{"formula": "cubic copper", "sg": "Fm-3m", "case": "atomic N adsorbate on the (111)-oriented surface, stepped (332) slab, no reconstruction, step type: B (close-packed, triangular microfacet), terrace width: 11.7 Å, coverage: 1 N per 7.6 Å of step, site: step, Cu coordination: 1 edge + 1 terrace + 2 foot", "xc": "GGA-PBEsol", "remark": "converged only to about 0.04 eV", "WF shift vs. the pristine surface [eV]": 0.14}